Relaxed structures from a DFT study of Si at the coincidence interface of Ir(111) with β-Si3N4(0001)

They can include metastable forms and reference structures, such as a clean host or a free molecule. Learned potentials proposed many of the starting structures, and made any amorphous part.

A periodic cell (Ir124N96Si73), relaxed in r2SCAN with the first 67 atoms held:
293
Lattice="13.5935 0 0 -6.7967 11.7723 0 -0.6622 -0.2067 22.9038" pbc="T T T"
Ir -0.175 1.789 1.442
Ir 5.171 1.795 1.435
Ir 10.735 1.868 1.389
Ir 0.954 4.197 1.37
Ir -2.969 6.338 1.383
Ir -3.002 11.196 1.44
Ir -0.253 11.193 1.434
Ir 9.219 4.051 1.47
Ir 7.773 6.46 1.53
Ir -0.32 6.565 1.455
Ir 2.485 6.605 1.521
Ir 5.256 11.116 1.526
Ir -1.621 4.132 1.635
Ir 3.691 4.161 1.587
Ir 6.486 4.155 1.584
Ir -4.312 8.729 1.578
Ir 1.13 8.877 1.57
Ir 3.842 8.855 1.643
Ir -5.702 11.151 1.582
Ir 2.544 11.29 1.57
Ir 2.469 1.737 1.694
Ir 7.839 1.787 1.68
Ir 5.148 6.513 1.658
Ir 6.515 8.815 1.656
Ir -1.596 8.893 1.679
Si 2.797 -0.15 20.997
N 4.523 0.003 20.964
N 11.264 1.145 21
N 2.027 1.412 20.97
N 6.979 1.462 20.963
Si 5.244 1.575 20.997
N 0.154 5.288 21.009
N 8.917 5.367 21.014
N -2.249 8.92 20.965
N 1.953 9.21 21.017
N 6.962 9.413 21.047
Si -1.275 10.36 20.984
Si -1.239 2.528 21.108
Si 9.57 3.732 21.108
N 4.636 4.958 21.062
Si -1.589 5.54 21.111
Si 5.614 6.447 21.135
Si 2.742 7.613 21.112
Si 5.185 9.518 21.121
N -2.284 3.933 21.216
N 4.514 7.858 21.194
N 8.872 -0.081 22.366
Si 10.645 0.282 22.378
Si 7.887 1.444 22.43
Si 1.595 2.211 22.436
N 4.719 2.359 22.413
N 2.426 3.825 22.381
Si 4.23 4.003 22.446
Si 1.222 5.179 22.379
Si 8.481 6.345 22.387
N 6.786 6.453 22.375
N 2.162 6.594 22.355
N -4.546 8.063 22.375
Si -2.733 8.147 22.429
Si -5.604 9.538 22.435
Si 1.342 10.043 22.408
N -0.333 10.408 22.403
N 4.593 10.528 22.363
N -4.419 10.777 22.409
N -0.151 2.511 22.5
N 9.013 2.805 22.5
N -2.12 6.487 22.5
Ir 11.967 1.032 3.642
Ir 1.065 5.706 3.635
Ir 3.855 0.974 3.748
Ir 5.139 3.349 3.748
Ir 9.269 5.695 3.651
Ir -4.339 10.402 3.748
Ir 1.096 10.451 3.747
Ir 1.064 0.998 3.796
Ir 6.491 0.973 3.751
Ir 9.256 1.032 3.825
Ir -0.275 3.359 3.797
Ir 2.42 3.353 3.82
Ir 7.887 3.368 3.797
Ir 10.607 3.372 3.802
Ir -1.624 5.723 3.793
Ir 3.765 5.72 3.781
Ir 6.519 5.691 3.786
Ir 7.898 8.035 3.768
Ir -2.976 8.054 3.825
Ir -0.26 8.066 3.791
Ir 2.426 8.086 3.777
Ir 5.16 8.07 3.827
Ir 6.54 10.427 3.799
Ir -1.629 10.466 3.752
Ir 3.827 10.457 3.772
Ir -0.299 0.218 6.003
Ir 2.417 0.231 5.982
Ir 5.15 0.223 6.016
Ir 7.873 0.23 5.982
Ir 10.609 0.211 5.997
Ir -1.649 2.556 5.972
Ir 1.049 2.579 5.983
Ir 3.798 2.566 5.971
Ir 6.534 2.573 5.973
Ir 9.253 2.601 6.005
Ir -0.264 4.931 5.958
Ir 2.431 4.946 5.96
Ir 5.141 4.91 5.969
Ir -3.003 4.952 5.986
Ir 7.878 4.951 5.982
Ir -4.377 7.273 5.953
Ir -1.625 7.299 5.996
Ir 1.104 7.296 5.998
Ir 3.784 7.291 6.012
Ir 6.517 7.276 6.017
Ir -5.712 9.638 5.978
Ir -3.002 9.639 5.973
Ir 2.435 9.65 5.98
Ir 5.165 9.642 6.027
Ir -0.284 9.656 5.996
Ir -0.276 6.503 8.147
Ir 2.426 1.792 8.186
Ir 5.163 1.782 8.19
Ir 7.9 1.814 8.199
Ir 10.63 1.812 8.215
Ir 6.517 4.143 8.177
Ir -1.622 4.167 8.157
Ir 1.063 4.174 8.174
Ir 3.783 4.155 8.171
Ir 9.249 4.176 8.223
Ir 5.136 6.472 8.182
Ir -3.057 6.553 8.202
Ir -4.353 8.832 8.214
Ir 3.769 8.846 8.201
Ir -1.637 8.917 8.247
Ir 1.069 8.859 8.178
Ir 6.502 8.854 8.223
Ir -5.751 11.227 8.211
Ir -3.045 11.212 8.153
Ir -0.257 11.246 8.247
Ir 2.441 11.211 8.174
Ir -0.294 1.773 8.252
Ir 2.399 6.503 8.347
Ir 7.891 6.532 8.26
Ir 5.141 11.181 8.325
Ir 9.307 1.024 10.335
Si 3.702 1.199 10.256
Ir 2.41 3.401 10.319
Ir -1.691 5.851 10.253
Ir 5.065 7.99 10.329
Ir -4.409 10.427 10.312
Ir 5.154 3.227 10.403
Ir -0.231 3.268 10.419
Ir 7.927 3.393 10.403
Ir 10.676 3.44 10.419
Ir 6.521 5.701 10.38
Ir -0.26 8.067 10.385
Ir 1.113 10.394 10.441
Ir -1.692 10.777 10.44
Ir 1.173 1.045 10.486
Ir 6.792 1.015 10.461
Ir 11.88 0.954 10.474
Ir 3.817 5.558 10.477
Ir 9.208 5.824 10.518
Ir 7.82 8.127 10.514
Ir -2.979 8.193 10.521
Ir 6.542 10.447 10.502
Ir 0.931 5.666 10.558
Ir 2.332 7.998 10.678
Ir 3.77 10.352 10.668
N 4.212 0.481 11.871
N 2.247 9.644 11.986
Si -0.868 9.495 12.212
N 7.037 9.291 12.345
Si 5.256 1.905 12.366
N -2.343 8.678 12.449
Si 5.269 9.508 12.432
Si -4.179 11.548 12.364
N 11.592 1.081 12.51
N 1.685 1.204 12.505
N 6.829 1.284 12.54
Si -1.16 2.563 12.501
Si 9.391 3.74 12.456
N -2.385 3.851 12.505
N 0.161 5.399 12.527
N 8.994 5.394 12.527
Si -1.56 5.497 12.503
Si 5.797 6.296 12.472
Si 3.243 6.889 12.517
N 4.797 7.81 12.471
N 4.268 5.391 12.646
N 9.11 0.017 13.706
N -0.126 10.05 13.7
Si 1.66 10.163 13.669
Si 10.892 0.197 13.785
Si 7.986 1.383 13.787
Si 1.48 2.271 13.815
N 2.22 3.888 13.762
N -4.581 7.831 13.838
Si -5.545 9.285 13.79
N -4.471 10.663 13.839
N 4.735 2.608 13.862
N 8.968 2.847 13.878
Si 3.929 4.162 13.877
Si 1.172 5.314 13.874
Si 8.384 6.215 13.881
N -2.097 6.345 13.928
N 2.256 6.727 13.919
Si -2.844 7.929 13.867
N 4.784 10.339 13.872
N -0.22 2.603 13.955
N 6.642 6.287 13.951
N 4.576 -0.02 15.098
Si -1.196 10.258 15.143
Si 5.268 1.625 15.235
N 2.103 9.294 15.175
Si -4 11.575 15.241
N 11.347 1.026 15.277
N 2.034 1.416 15.265
N 7.024 1.411 15.268
Si -1.241 2.482 15.335
Si 9.535 3.714 15.308
N -2.297 3.893 15.313
N 4.505 4.976 15.327
N 8.844 5.338 15.33
N 0.202 5.364 15.332
Si -1.566 5.507 15.345
Si 5.578 6.379 15.334
Si 2.777 7.659 15.284
N 4.55 7.826 15.252
N -2.261 8.844 15.255
N 7.036 9.302 15.251
Si 5.273 9.457 15.293
Si 1.557 10.137 16.638
N -0.219 10.282 16.618
N 9.065 -0.014 16.678
Si 10.83 0.17 16.703
Si 8.016 1.418 16.701
Si 1.539 2.291 16.705
N 4.77 2.479 16.694
N 2.259 3.92 16.722
Si 4.025 4.097 16.744
Si 1.218 5.365 16.739
Si 8.339 6.216 16.744
N 2.243 6.824 16.733
N -4.534 7.839 16.726
Si -2.767 8.02 16.712
Si -5.57 9.282 16.702
N 4.771 10.325 16.727
N -4.524 10.725 16.69
N -0.232 2.462 16.761
N 9.039 2.866 16.752
N -2.045 6.398 16.766
N 6.568 6.387 16.767
N 4.535 -0.008 18.085
N 11.333 1.031 18.148
N 2.021 1.43 18.145
N 7.022 1.441 18.139
Si 5.251 1.615 18.132
N -2.25 8.88 18.134
N 2.021 9.28 18.115
Si -1.213 10.327 18.085
Si -4.03 11.581 18.131
Si -1.23 2.479 18.196
Si 9.553 3.733 18.193
N -2.273 3.916 18.221
N 4.543 4.96 18.183
N 8.814 5.347 18.18
N 0.218 5.381 18.173
Si -1.552 5.539 18.205
Si 5.569 6.415 18.205
Si 2.759 7.664 18.177
N 4.525 7.848 18.197
N 7.018 9.312 18.151
Si 5.244 9.47 18.182
N -0.236 10.326 19.542
N 9.056 -0.006 19.616
Si 10.821 0.188 19.585
Si 8.017 1.44 19.575
Si 1.526 2.311 19.577
N -0.245 2.474 19.64
N 4.753 2.486 19.571
N 9.044 2.89 19.638
N 2.261 3.936 19.642
Si 4.044 4.11 19.621
Si 1.209 5.371 19.602
Si 8.326 6.226 19.604
N -2.041 6.412 19.639
N 6.566 6.426 19.635
N 2.256 6.8 19.612
N -4.551 7.856 19.634
Si -2.776 8.031 19.574
Si -5.597 9.309 19.603
Si 1.523 10.137 19.564
N 4.736 10.339 19.611
N -4.542 10.733 19.572

A slab (Ir124N96Si73), relaxed in r2SCAN with the first 67 atoms held:
293
Lattice="13.5935 0 0 -6.7967 11.7723 0 0 0 34.08" pbc="T T F"
N 4.512 0.007 15.265
N 11.263 1.143 15.309
N 2.021 1.412 15.267
N 6.974 1.462 15.267
Si 5.238 1.579 15.294
N 4.63 4.959 15.343
N 0.153 5.286 15.309
N 8.916 5.365 15.309
N -2.256 8.92 15.267
N 1.944 9.202 15.343
N 6.962 9.406 15.343
Si -1.286 10.365 15.294
Si -4.009 11.622 15.294
Si -1.24 2.526 15.41
Si 9.57 3.73 15.41
Si -1.59 5.539 15.41
Si 5.612 6.444 15.424
Si 2.74 7.608 15.424
Si 5.184 9.514 15.424
N 11.308 3.931 15.517
N 4.512 7.856 15.495
Si 10.638 0.276 16.682
Si 7.883 1.437 16.733
Si 1.588 2.211 16.733
N 4.718 2.366 16.71
N 2.419 3.825 16.675
Si 4.221 4.007 16.731
Si 1.216 5.178 16.682
Si 8.479 6.34 16.682
N 6.784 6.451 16.665
N 2.16 6.59 16.665
N -4.545 8.058 16.675
Si -2.731 8.146 16.733
Si 7.99 9.528 16.731
Si 1.325 10.032 16.731
N -0.345 10.422 16.71
N 4.593 10.525 16.665
N -4.431 10.778 16.71
N 2.068 11.683 16.675
N -0.155 2.509 16.801
N 9.012 2.798 16.801
N -2.118 6.487 16.801
Ir 4.514 1.592 18.641
Ir 10.074 1.666 18.585
Ir 0.295 3.995 18.585
Ir 9.963 6.134 18.585
Ir -3.658 10.989 18.641
Ir -0.913 10.986 18.641
Ir -0.835 1.588 18.661
Ir 8.554 3.848 18.661
Ir 7.115 6.255 18.73
Ir -0.98 6.359 18.661
Ir 1.825 6.401 18.73
Ir 4.596 10.91 18.73
Ir 11.308 3.931 18.84
Ir 3.032 3.961 18.783
Ir 5.827 3.951 18.783
Ir 8.624 8.521 18.783
Ir 0.473 8.669 18.783
Ir 7.236 10.947 18.783
Ir 1.879 11.084 18.783
Ir 1.815 1.53 18.889
Ir 7.179 1.582 18.889
Ir 4.49 6.31 18.857
Ir 3.184 8.647 18.857
Ir 5.862 8.61 18.857
Ir -2.255 8.682 18.889
N 4.512 0.007 6.501
N 11.309 3.931 6.519
N 4.512 7.856 6.519
N 11.292 1.085 6.722
N 2.058 1.45 6.714
N 6.989 1.412 6.714
N 4.493 5.014 6.718
N 0.189 5.34 6.722
N 8.852 5.369 6.722
N -2.307 8.933 6.714
N 2.061 9.293 6.718
N 6.983 9.259 6.718
Si 2.811 0.054 6.942
Si 5.403 1.458 6.942
Si -1.474 10.283 6.942
Si 12.12 2.436 6.957
Si 9.609 3.977 6.958
Si -1.395 5.381 6.957
Si 5.325 6.362 6.957
Si 2.812 7.899 6.957
Si 5.399 9.306 6.957
N 9.045 0.006 8.084
Si 10.8 0.193 8.062
Si 8.006 1.433 8.055
Si 1.531 2.321 8.055
N 4.71 2.465 8.139
N 2.247 3.933 8.084
Si 4.002 4.121 8.058
Si 1.207 5.36 8.062
Si 8.326 6.241 8.062
N 9.041 7.854 8.084
Si -2.797 8.041 8.055
Si 8.002 9.281 8.058
Si 1.533 10.165 8.058
N -0.254 10.38 8.139
N -4.512 10.721 8.139
N -0.256 2.537 8.156
N 9.087 2.872 8.156
N -2.091 6.385 8.156
N 6.541 6.459 8.157
N 2.288 6.797 8.157
N 4.707 10.311 8.157
N 4.512 0.007 9.529
N 11.335 1.014 9.581
N 1.974 1.447 9.571
N 7.029 1.486 9.571
Si 5.262 1.638 9.603
Si -1.248 2.469 9.625
Si 9.524 3.765 9.625
N 11.309 3.931 9.559
N 4.535 4.943 9.579
N 0.229 5.413 9.581
N 8.769 5.367 9.581
Si -1.536 5.561 9.625
Si 5.549 6.394 9.624
Si 2.728 7.689 9.624
N 4.512 7.856 9.558
N -2.262 8.861 9.571
N 1.978 9.292 9.579
N 7.023 9.332 9.579
Si 5.26 9.484 9.624
Si -1.247 10.314 9.603
Si -4.072 11.614 9.603
N 9.046 0.005 11.026
Si 10.808 0.187 11.015
Si 8.009 1.441 11.005
Si 1.522 2.319 11.005
N -0.25 2.49 11.048
N 4.749 2.501 11.02
N 9.043 2.89 11.048
N 2.247 3.935 11.026
Si 4.01 4.12 11.016
Si 1.208 5.37 11.015
Si 8.316 6.237 11.015
N -2.053 6.414 11.048
N 6.546 6.411 11.047
N 2.244 6.816 11.047
N 9.04 7.854 11.026
Si -2.791 8.035 11.005
Si 7.998 9.288 11.016
Si 1.528 10.158 11.016
N -0.244 10.328 11.02
N 4.746 10.34 11.047
N -4.563 10.738 11.02
N 4.512 0.007 12.428
N 2 1.443 12.445
N 7.012 1.465 12.445
N -2.273 8.886 12.445
N 11.325 1.044 12.459
Si 5.239 1.629 12.451
Si -1.246 2.493 12.494
Si 9.543 3.751 12.494
N 11.309 3.932 12.508
N 4.529 4.974 12.465
N 0.208 5.39 12.459
N 8.8 5.361 12.459
Si -1.558 5.551 12.494
Si 5.557 6.423 12.495
Si 2.749 7.667 12.495
N 4.512 7.856 12.501
N 2.008 9.281 12.465
N 6.999 9.311 12.465
Si 5.23 9.477 12.495
Si -1.243 10.34 12.451
Si -4.052 11.598 12.451
Si 10.815 0.194 13.895
Si 8.011 1.446 13.879
Si 1.517 2.318 13.879
N -0.255 2.484 13.935
N 4.743 2.499 13.879
N 9.041 2.897 13.935
N 2.251 3.941 13.936
Si 4.031 4.121 13.905
Si 1.199 5.372 13.895
Si 8.319 6.228 13.895
N -2.047 6.413 13.935
N 6.559 6.425 13.922
N 2.25 6.797 13.922
N 9.033 7.855 13.936
Si -2.789 8.03 13.879
Si 7.987 9.306 13.905
Si 1.518 10.139 13.905
N -0.243 10.333 13.878
N 4.727 10.344 13.922
N -4.558 10.734 13.879
N 2.252 11.771 13.936
Ir 11.316 0.817 20.841
Ir 0.404 5.489 20.842
Ir 8.613 5.473 20.844
Ir 0.425 0.783 20.994
Ir 3.198 0.763 20.954
Ir 5.829 0.759 20.951
Ir 8.604 0.815 21.02
Ir -0.929 3.137 21.009
Ir 1.766 3.136 21.018
Ir 4.483 3.135 20.955
Ir 9.949 3.147 21.006
Ir 7.235 3.152 21
Ir -2.279 5.495 21.006
Ir 3.113 5.491 20.971
Ir 5.867 5.467 20.982
Ir -3.624 7.826 21.024
Ir -0.916 7.837 20.995
Ir 7.25 7.815 20.969
Ir 1.773 7.87 20.983
Ir 4.512 7.85 21.02
Ir -4.985 10.186 20.953
Ir 0.444 10.231 20.952
Ir 3.172 10.241 20.972
Ir 5.901 10.216 20.983
Ir -2.284 10.258 20.951
Ir 4.515 0.001 23.219
Ir 7.23 0.009 23.178
Ir 0.411 2.357 23.186
Ir 3.151 2.35 23.182
Ir 5.88 2.365 23.177
Ir 8.594 2.369 23.207
Ir 11.302 2.35 23.189
Ir -0.918 4.711 23.187
Ir 1.795 4.717 23.189
Ir 4.502 4.702 23.187
Ir 7.224 4.726 23.198
Ir 9.948 4.72 23.188
Ir -2.27 7.058 23.207
Ir 0.449 7.068 23.198
Ir 3.144 7.075 23.192
Ir 5.871 7.052 23.195
Ir 8.581 7.059 23.193
Ir -3.635 9.407 23.161
Ir -0.92 9.419 23.195
Ir 1.798 9.435 23.184
Ir 4.528 9.425 23.193
Ir 7.247 9.413 23.186
Ir -5.005 11.769 23.198
Ir 3.16 11.77 23.188
Ir 5.87 11.762 23.193
Ir 1.804 1.559 25.418
Ir 4.503 1.564 25.399
Ir 7.228 1.579 25.407
Ir 9.954 1.579 25.39
Ir 12.671 1.573 25.398
Ir 0.43 3.921 25.388
Ir 3.144 3.92 25.402
Ir 5.874 3.923 25.398
Ir 8.589 3.929 25.406
Ir 11.315 3.924 25.407
Ir -0.92 6.277 25.403
Ir 1.791 6.277 25.403
Ir 4.512 6.278 25.401
Ir 7.238 6.276 25.405
Ir 9.955 6.279 25.399
Ir -2.282 8.636 25.41
Ir 0.436 8.636 25.398
Ir 3.156 8.637 25.401
Ir 5.877 8.635 25.4
Ir 8.603 8.628 25.393
Ir -3.636 10.994 25.398
Ir -0.922 10.998 25.397
Ir 1.798 11.001 25.391
Ir 4.518 10.998 25.4
Ir 7.232 10.991 25.406
Si 3.155 0.789 27.502
Ir 0.433 0.772 27.584
Ir 5.882 0.776 27.579
Ir 8.595 0.791 27.573
Ir 11.306 0.783 27.574
Ir -0.92 3.137 27.574
Ir 1.799 3.139 27.575
Ir 4.508 3.147 27.56
Ir 7.224 3.135 27.576
Ir 9.955 3.147 27.577
Ir -2.286 5.484 27.576
Ir 0.438 5.492 27.574
Ir 3.152 5.492 27.572
Ir 5.877 5.492 27.574
Ir 8.599 5.494 27.576
Ir 7.232 7.844 27.567
Ir -3.635 7.859 27.571
Ir -0.922 7.853 27.578
Ir 1.798 7.852 27.57
Ir 4.509 7.853 27.572
Ir -5.014 10.203 27.561
Ir -2.274 10.213 27.58
Ir 0.439 10.201 27.563
Ir 3.158 10.201 27.564
Ir 5.878 10.207 27.579

A slab (Ir125N96Si73), relaxed in r2SCAN with the first 67 atoms held:
294
Lattice="13.5935 0 0 -6.7967 11.7723 0 0 0 34.08" pbc="T T F"
N 4.512 0.007 15.265
N 11.263 1.143 15.309
N 2.021 1.412 15.267
N 6.974 1.462 15.267
Si 5.238 1.579 15.294
N 4.63 4.959 15.343
N 0.153 5.286 15.309
N 8.916 5.365 15.309
N -2.256 8.92 15.267
N 1.944 9.202 15.343
N 6.962 9.406 15.343
Si -1.286 10.365 15.294
Si -4.009 11.622 15.294
Si -1.24 2.526 15.41
Si 9.57 3.73 15.41
Si -1.59 5.539 15.41
Si 5.612 6.444 15.424
Si 2.74 7.608 15.424
Si 5.184 9.514 15.424
N 11.308 3.931 15.517
N 4.512 7.856 15.495
Si 10.638 0.276 16.682
Si 7.883 1.437 16.733
Si 1.588 2.211 16.733
N 4.718 2.366 16.71
N 2.419 3.825 16.675
Si 4.221 4.007 16.731
Si 1.216 5.178 16.682
Si 8.479 6.34 16.682
N 6.784 6.451 16.665
N 2.16 6.59 16.665
N -4.545 8.058 16.675
Si -2.731 8.146 16.733
Si 7.99 9.528 16.731
Si 1.325 10.032 16.731
N -0.345 10.422 16.71
N 4.593 10.525 16.665
N -4.431 10.778 16.71
N 2.068 11.683 16.675
N -0.155 2.509 16.801
N 9.012 2.798 16.801
N -2.118 6.487 16.801
Ir 4.514 1.592 18.641
Ir 10.074 1.666 18.585
Ir 0.295 3.995 18.585
Ir 9.963 6.134 18.585
Ir -3.658 10.989 18.641
Ir -0.913 10.986 18.641
Ir -0.835 1.588 18.661
Ir 8.554 3.848 18.661
Ir 7.115 6.255 18.73
Ir -0.98 6.359 18.661
Ir 1.825 6.401 18.73
Ir 4.596 10.91 18.73
Ir 11.308 3.931 18.84
Ir 3.032 3.961 18.783
Ir 5.827 3.951 18.783
Ir 8.624 8.521 18.783
Ir 0.473 8.669 18.783
Ir 7.236 10.947 18.783
Ir 1.879 11.084 18.783
Ir 1.815 1.53 18.889
Ir 7.179 1.582 18.889
Ir 4.49 6.31 18.857
Ir 3.184 8.647 18.857
Ir 5.862 8.61 18.857
Ir -2.255 8.682 18.889
Si -1.363 8.094 5.609
N -2.263 4.039 6.502
N 4.515 7.849 6.519
N -2.27 11.714 6.49
N 11.295 1.18 6.749
N 2.087 1.422 6.734
N 6.983 1.368 6.705
N 4.489 5.002 6.701
N 0.205 5.416 6.743
N 8.829 5.389 6.713
N 2.07 9.277 6.723
N 6.98 9.262 6.718
Si -1.257 10.237 6.7
Si -1.406 5.628 6.776
Si 5.395 1.407 6.934
Si 9.639 4.021 6.946
N -2.282 8.845 6.853
Si 2.847 0.028 6.962
Si 12.12 2.545 6.966
Si 5.316 6.35 6.95
Si 2.82 7.882 6.97
Si 5.394 9.303 6.959
Si 8.015 1.439 8.037
Si 4.008 4.107 8.045
N 9.058 0.013 8.072
Si 10.811 0.229 8.055
Si 1.538 2.313 8.057
N 4.718 2.45 8.121
N 9.084 2.895 8.132
N 2.255 3.924 8.079
Si 1.211 5.352 8.074
Si 8.288 6.219 8.068
N 8.984 7.844 8.117
Si 7.973 9.29 8.074
Si 1.548 10.165 8.06
N -0.244 10.325 8.112
N 4.711 10.328 8.147
N -4.488 10.686 8.146
N -0.24 2.569 8.16
N -2.107 6.411 8.186
N 6.519 6.451 8.159
N 2.304 6.788 8.175
Si -2.891 7.988 8.221
N 4.518 0.012 9.515
N 11.342 1.019 9.585
N 1.972 1.437 9.574
N 7.036 1.487 9.559
Si 5.27 1.639 9.592
Si -1.241 2.474 9.621
Si 9.522 3.76 9.615
N 11.304 3.925 9.556
N 4.536 4.936 9.571
N 0.23 5.406 9.585
N 8.758 5.362 9.582
Si -1.534 5.548 9.605
Si 5.538 6.393 9.627
Si 2.731 7.69 9.632
N 4.512 7.863 9.561
N -2.295 8.882 9.606
N 1.991 9.296 9.581
N 7.012 9.345 9.588
Si 5.249 9.496 9.625
Si -1.244 10.321 9.561
Si -4.062 11.608 9.606
N 9.045 0.006 11.022
Si 10.807 0.191 11.015
Si 8.009 1.442 10.999
Si 1.522 2.315 11.005
N -0.249 2.49 11.05
N 4.753 2.5 11.012
N 9.042 2.889 11.043
N 2.247 3.932 11.024
Si 4.01 4.117 11.01
Si 1.207 5.368 11.017
Si 8.31 6.233 11.017
N -2.05 6.41 11.044
N 6.542 6.412 11.045
N 9.038 7.851 11.033
Si -2.79 8.029 11.04
Si 7.996 9.291 11.022
Si 1.525 10.16 11.012
N -0.25 10.325 10.999
N 4.741 10.344 11.05
N -4.559 10.736 11.023
N 2.243 6.815 11.051
N 4.512 0.008 12.423
N 2.001 1.442 12.446
N 7.012 1.464 12.44
Si 5.239 1.629 12.446
Si -1.24 10.342 12.441
N 11.324 1.045 12.46
Si -1.246 2.492 12.493
Si 9.543 3.749 12.49
N 11.308 3.93 12.507
N 4.529 4.973 12.461
N 0.209 5.388 12.461
N 8.797 5.359 12.458
Si -1.557 5.548 12.491
Si 5.554 6.423 12.495
Si 2.746 7.668 12.497
N 4.51 7.857 12.502
N -2.269 8.886 12.459
N 2.004 9.282 12.463
N 6.997 9.312 12.467
Si 5.227 9.478 12.496
Si -4.051 11.598 12.453
N 9.048 -0.001 13.935
Si 10.814 0.195 13.895
Si 8.01 1.446 13.876
Si 1.516 2.318 13.879
N -0.255 2.484 13.935
N 4.744 2.498 13.876
N 9.04 2.897 13.934
N 2.252 3.94 13.936
Si 4.032 4.12 13.903
Si 1.199 5.372 13.896
Si 8.318 6.226 13.895
N -2.047 6.41 13.935
N 6.558 6.425 13.921
N 2.249 6.798 13.923
N 9.033 7.854 13.937
Si -2.788 8.027 13.887
Si 7.987 9.306 13.907
Si 1.516 10.14 13.904
N -0.243 10.336 13.874
N 4.726 10.344 13.922
N -4.557 10.733 13.879
Ir 11.317 0.819 20.843
Ir 0.403 5.487 20.844
Ir 8.613 5.475 20.844
Ir 0.423 0.786 20.996
Ir 3.198 0.764 20.951
Ir 5.829 0.762 20.952
Ir 8.603 0.817 21.021
Ir -0.93 3.137 21.004
Ir 1.762 3.138 21.019
Ir 4.486 3.136 20.956
Ir 9.948 3.147 21.004
Ir 7.238 3.154 20.995
Ir -2.279 5.496 21.003
Ir 3.113 5.493 20.971
Ir 5.866 5.467 20.984
Ir -3.623 7.824 21.019
Ir -0.919 7.839 20.997
Ir 7.252 7.817 20.97
Ir 1.772 7.87 20.983
Ir 4.512 7.851 21.019
Ir -4.985 10.185 20.954
Ir 0.444 10.232 20.955
Ir 3.171 10.242 20.972
Ir 5.899 10.216 20.985
Ir -2.286 10.257 20.953
Ir 1.791 -0.001 23.196
Ir 4.513 0.003 23.216
Ir 7.231 0.009 23.178
Ir 0.423 2.35 23.202
Ir 3.149 2.353 23.179
Ir 5.87 2.362 23.196
Ir 8.591 2.371 23.204
Ir 11.304 2.352 23.187
Ir -0.917 4.709 23.184
Ir 1.794 4.721 23.189
Ir 4.5 4.707 23.186
Ir 7.222 4.723 23.196
Ir 9.948 4.719 23.185
Ir -2.273 7.059 23.203
Ir 0.449 7.069 23.196
Ir 3.143 7.075 23.193
Ir 5.87 7.053 23.192
Ir 8.583 7.061 23.19
Ir -3.638 9.418 23.178
Ir -0.92 9.42 23.196
Ir 1.795 9.435 23.186
Ir 4.526 9.425 23.194
Ir 7.243 9.414 23.186
Ir 3.159 11.771 23.189
Ir 5.868 11.762 23.195
Ir 1.792 1.57 25.412
Ir 4.506 1.571 25.39
Ir 7.228 1.578 25.412
Ir 9.953 1.58 25.392
Ir 12.666 1.571 25.403
Ir 0.428 3.928 25.391
Ir 3.143 3.926 25.394
Ir 5.871 3.93 25.4
Ir 8.59 3.932 25.403
Ir 11.309 3.928 25.403
Ir -0.92 6.28 25.403
Ir 1.789 6.281 25.404
Ir 4.511 6.282 25.402
Ir 7.236 6.278 25.404
Ir 9.953 6.277 25.393
Ir -2.279 8.637 25.412
Ir 0.436 8.636 25.4
Ir 3.154 8.639 25.401
Ir 5.875 8.635 25.402
Ir 8.598 8.629 25.395
Ir -3.638 10.987 25.39
Ir -0.924 10.998 25.39
Ir 1.798 11.001 25.395
Ir 4.514 10.997 25.404
Ir 7.23 10.99 25.4
Ir 0.437 0.784 27.581
Ir 3.157 0.786 27.575
Ir 5.87 0.786 27.576
Ir 8.591 0.794 27.574
Ir 11.305 0.786 27.574
Ir -0.928 3.145 27.576
Ir 1.788 3.138 27.572
Ir 4.514 3.145 27.56
Ir 7.229 3.143 27.579
Ir 9.954 3.146 27.577
Ir -2.283 5.491 27.576
Ir 0.439 5.494 27.575
Ir 3.15 5.498 27.569
Ir 5.872 5.493 27.576
Ir 8.592 5.501 27.575
Ir -3.637 7.849 27.573
Ir 7.232 7.847 27.568
Ir -0.925 7.854 27.578
Ir 1.79 7.851 27.575
Ir 4.513 7.852 27.576
Ir -5.006 10.206 27.56
Ir -2.284 10.209 27.577
Ir 0.438 10.204 27.559
Ir 3.155 10.208 27.568
Ir 5.876 10.209 27.575
